Computed values

With r²SCAN, we obtain for the cesium silver oxide CsAgO₂ [Cmcm, no. 63] a c-axis hole mass m_h,c of 1.3 m_0, an a-axis hole effective mass of 6.5 m_0 and an effective hole mass parallel to b of 8.8 m_0.